{"compound": "Y5Ir2Ga", "space_group": "I4/mcm", "method": "DFT-r2SCAN", "net spin moment (with spin-orbit coupling) [μB per formula unit]": 0.43}
{"compound": "V4MoSn", "space_group": "P4/mmm", "method": "DFT-r2SCAN", "mean Bader charge (V) [e]": 0.35, "mean Bader charge (Mo) [e]": -0.65, "mean Bader charge (Sn) [e]": -0.75}
{"compound": "LiAu2F8", "space_group": "C2/m", "method": "r2SCAN+rVV10", "hole density of states mass [m_e]": 8.6, "effective density of valence states at 300 K [per cm³]": 6.3e+20, "distance to the next valence band of its spin [eV]": 0.00}
{"compound": "Hf2GaN", "space_group": "R-3m", "method": "DFT-r2SCAN", "permittivity at 633 nm (ε1)": -0.38, "permittivity at 633 nm (ε2)": 24}
{"compound": "Mg(NH3)2Cl2", "space_group": "C2/m", "method": "r2SCAN+rVV10", "electron density of states mass [m_e]": 0.42, "effective density of conduction states at 300 K [per cm³]": 6.7e+18, "distance to the next conduction band [eV]": 1.60, "hole mass [m_e]": 1.4, "hole density of states mass [m_e]": 1.6, "effective density of valence states at 300 K [per cm³]": 5e+19}
{"compound": "Sc4C2BiP", "space_group": "P-6m2", "method": "DFT-r2SCAN", "band centre from the Fermi level (filled shells, Bi 6p) [eV]": -2.90, "electrons per atom (filled shells, P 3p)": 4.0, "band centre from the Fermi level (filled shells, P 3p) [eV]": -2.36}
{"compound": "BaInGa", "space_group": "P-6m2", "method": "DFT-r2SCAN", "interband ε2 (3 eV)": 12, "interband ε2 (5 eV)": 7.2}
{"compound": "LiCaGdSe3", "space_group": "C2/m", "method": "r2SCAN shifted to the HSE06 gap", "refractive index at 589 nm (at 10° from c)": 2.61, "refractive index at 589 nm (at 24° from a)": 2.67, "refractive index at 589 nm (along b)": 2.68}